DFT results

an O vacancy with added H and F near the interface of amorphous HfO2 on amorphous InGaZn4O7, 0.6 Å into the amorphous InGaZn4O7 from interface 1 by TASK (remark: one site in one model; one charge is only metastable; the glass itself may hold the carrier; the same calculation in HSE06 missed its lab check) -> +2/0 trap level above the valence band edge of amorphous InGaZn$_{4}$O$_{7}$ 2.32 eV